Simulation summary

Formula & Symmetry & Functional & Result \\
\hline
YMnIrGe2 & I-4m2, No. 119 & r2SCAN & d_NN(Ge–Ge) 2.47 Å; distance between the nearest iridium and germanium atoms 2.49 Å; distance between the nearest manganese and germanium atoms 2.49 Å; distance between the nearest yttrium and germanium atoms 3.10 Å \\
Fe2Cr3O12 & P-1 & r2SCAN+U & distance between the nearest chromium and oxygen atoms 1.55 Å; distance between the nearest iron and oxygen atoms 1.87 Å \\
InSb2Se4Cl & C2/m, No. 12 & r2SCAN+rVV10 & distance between the nearest antimony and selenium atoms 2.62 Å; distance between the nearest indium and selenium atoms 2.64 Å; distance between the nearest indium and chlorine atoms 2.71 Å \\
NaNpO2(AsO4) & P-1 & r2SCAN & distance between the nearest arsenic and oxygen atoms 1.68 Å; distance between the nearest neptunium and oxygen atoms 1.77 Å; distance between the nearest sodium and oxygen atoms 2.29 Å \\